DFT results

## amorphous In-Zn oxide (In:Zn = 1:5), O atom (bonded to 2 In and 2 Zn; 2.92 Å from the defect) at an O vacancy holding two H (charge +2; as one H on metal and a hydroxyl; the missing O was bonded to 4 Zn; nearest metals Zn at 1.7 Å, Zn at 2.0 Å, Zn at 2.2 Å, Zn at 2.6 Å and In at 3.1 Å)
r²SCAN results
remark: not checked against measurements; a learned potential made the glass; includes a lasting rearrangement of the glass; without the cell's charged background, about 0.2 eV higher per unit of positive charge; with the core hole its sign may differ
O 1s BE shift (initial state only) vs. mean O BE of the defect-free film: 0.08 eV
initial-state ΔBE(O 1s) vs. the same atom without the defect: 0.13 eV

## Os (osmium) (P6<sub>3</sub>/mmc), F<sub>i</sub> diffusion, in the fastest direction, along [001], under 1 bar each of HF and H2, as if the solution stayed dilute and no compound formed
RPBE + harmonic transition-state theory on rescaled r²SCAN geometries and vibrations results
remark: not checked against measurements; reaching this path from the most stable site may cost more
base-10 logarithm of the permeability in atoms per meter per second at 100 °C: -103.9
base-10 logarithm of the permeability in atoms per meter per second at 400 °C: -49.7
base-10 logarithm of the permeability in atoms per meter per second at 800 °C: -24.4

## pristine TiN (100) facet, Sn atom (bonded to 4 N) of intact adsorbed Sn(NMe2)4, coverage 0.86 per nm²
RPBE ΔSCF on r²SCAN+rVV10 geometries results
remark: not checked against measurements; at best metastable, as a reacted form is lower
core-level Sn 3d5/2 binding-energy shift (relative to Sn bonded to 4 N in gaseous Sn(NMe2)4, after adding the adsorbate-free surface's work function): -1.94 eV

## HfZrO4 (Pc), F on O's site next to Y on Hf's site, polar orthorhombic phase, Hf and Zr in alternate (001) planes, charge -1, spin 1/2, on the O site with 1 Hf and 2 Zr at a mean 2.11 Å, about C1 symmetry, nucleus: Zr with 6 O at 2.11 to 2.39 Å and 1 F at 2.18 Å, with the most spin
PBEsol on HSE06 geometries results
remark: this charge is never the stable one
site spin magnetisation (Voronoi-cell integration): 0.340 electrons

## SiH<sub>2</sub>I<sub>2</sub>* dissociation to SiH<sub>2</sub>I* and I* on CH<sub>3</sub>-precovered (10.3 nm⁻²), Si-terminated C54-TiSi<sub>2</sub>(111), 1.36 nm² cell
harmonic transition-state theory on r²SCAN+rVV10//rev-vdW-DF2 results
remark: the same calculation in rev-vdW-DF2 missed its lab check on clean surfaces' barriers; the layer has a lower arrangement that the search missed; the surface itself rearranges; counts from the reactant's rearranged layer; may include a further rebuilding of the surface; the barrier may be too low, as DFT didn't follow the whole path
log10 of the probability of reaction per impinging gas molecule at 300 °C, provided the layer does not block it: -14.5

## RhO(acac) adsorbed on Rh(100), acac: acetylacetonate
rev-vdW-DF2 results
remark: this method missed its lab check
formation energy relative to Rh(s), CH<sub>4</sub>(g), H<sub>2</sub>O(g) and H<sub>2</sub>(g): 4.60 eV

## amorphous In-Zn mixed oxide with a molar In-to-Zn ratio of 1:2, nearest metal to an H on metal at interstitial H (charge -1)
HSE06 ΔSCF on r²SCAN geometries results
remark: not checked against measurements; a learned potential made the glass; most sites probably have a lower form
1σ spread of the In 3d core-level binding-energy shift over 4 sites where that atom is In: 0.20 eV

## gas-phase proton-transfer reaction SiH<sub>2</sub>I<sub>2</sub> + CH<sub>3</sub>CH<sub>2</sub>OH → SiHI<sub>2</sub>OCH<sub>2</sub>CH<sub>3</sub> + H<sub>2</sub>
ωB97M-V//ωB97X-D3(BJ) results
Δ<sub>r</sub>H(298 K): -103.9 kJ/mol
reaction Gibbs energy Δ<sub>r</sub>G at 100 °C and 1 bar: -85.1 kJ/mol
reaction Gibbs energy Δ<sub>r</sub>G at 200 °C and 1 bar: -79.5 kJ/mol
reaction Gibbs energy Δ<sub>r</sub>G at 300 °C and 1 bar: -74.2 kJ/mol
reaction Gibbs energy Δ<sub>r</sub>G at 400 °C and 1 bar: -69.0 kJ/mol

## perovskite CaTiO<sub>3</sub>:Nd,Al (1 Nd_Ca + 1 Al_Ti per 8 f.u.), one quasi-random cell, stress-free, space group P1
r²SCAN+rVV10 results
remark: not checked against measurements; 4f levels left out
calculated E<sub>g</sub>: 2.76 eV

## reaction Ru(PhEt)(chd)* → Ru(PhEt)* + chd* on Ru(0001) precovered with 0.6 PhEt per nm², 1.59 nm² cell, PhEt: ethylbenzene, chd: 1,3-cyclohexadiene
RPBE//rev-vdW-DF2 results
remark: the barrier may be too high, as the path starts above the reactants' lowest state; the clean surface's value is doubtful; further bonds break past the saddle; it binds differently on the clean surface
ΔE<sub>TS</sub> relative to the clean surface (gas-phase reference for both): 2.85 eV

## θ-Al2O3 (C2/m), N on O's site, on the O site with 3 Al neighbours at a mean 1.79 Å, net spin 1 μB at charge 0 and 0 μB at charge -1, in a metastable form at charge -1
HISS results
remark: this method missed its lab check
(0/1-) CTL above the VBM: 4.03 eV
(0/1-) CTL below the CBM: 3.80 eV

## O interstitial near the amorphous Al<sub>2</sub>O<sub>3</sub>/amorphous InGaZn<sub>4</sub>O<sub>7</sub> interface, 0.3 Å into the amorphous Al2O3 from interface 2, bonded to 3 Al at charge 0, bonded to 3 Al at charge -2
HSE06 results
remark: one site in one model; a metastable level; the defect moves or rebonds away from this site; not converged with the cell's size; this method missed its lab check
charge transition level above the a-InGaZn<sub>4</sub>O<sub>7</sub> VBM for -1 → -2, at the fixed geometry of the initial charge state: 3.17 eV
reorganization energy in the final charge state, q = -1 → -2: 1.76 eV
ΔQ between the relaxed geometries of charge states -1 and -2: 3.7 amu^½ Å

## barium-doped HfO<sub>2</sub> in the polar Pca2_1 phase, Ba on 6.25% of cation sites with compensating V_O on 3.12% of O sites, (111) film at 0% biaxial strain, one quasi-random Hf30Ba2O62 cell
r²SCAN+rVV10 results
density ρ: 10.186 g/cm3
effective IR-active phonon frequency: 297 1/cm

## amorphous InGaZnO4 of low density (5.53 g/cm³), O atom (neighbours Zn at 1.90 Å (which has 4 O), Ga at 1.96 Å (6 O), In at 2.09 Å (6 O)), defect-free, quenched sample 7, 1 eV broadening, energy scale calibrated to ZnO's measured peak
r²SCAN with a full core hole results
remark: not checked against measurements; a learned potential made the glass
X-ray absorption cross-section σ at O K-edge peak 1 of 5: 1.03 Mb
O K-edge XANES peak height (absolute cross section, 2nd of 5 peaks): 0.61 Mb
O K-edge XAS peak height (absolute cross section, 3rd of 5 peaks): 0.64 Mb
peak absorption cross section σ<sub>peak</sub> at the oxygen K edge (4th peak out of 5): 0.68 Mb
peak absorption cross section σ<sub>peak</sub> at the oxygen K edge (5th peak out of 5): 0.42 Mb

## ZnCu (Pm-3m), in shear on (110) along [1-11], other stresses relaxed
r²SCAN results
min. phonon freq. (5.2% shear strain, small-supercell q-points, excl. Γ acoustic modes, imaginary if < 0): 0.16 THz

## an O vacancy with added N near the interface of monoclinic HfO2(001) on amorphous SiO2, 2.5 Å into the monoclinic HfO2 from interface 1
HSE06 results
remark: one site in one model; this method missed its lab check
isotropic hyperfine coupling constant A<sub>iso</sub> of the 14N nucleus with the most spin density, charge state +2: 26.7 MHz